Calculated properties

crystal, system, method, remark, "minimax barrier for long-range diffusion starting at the lowest-energy site, charge state +1 [eV]"
H interstitial in amorphous In-Ga-Zn-O (In:Ga:Zn = 5:1:6), realization no. 6 of the 162-atom cell, DFT-r2SCAN, "a learned potential made the glass; the activation energy is too high, to judge by measurements", 1.09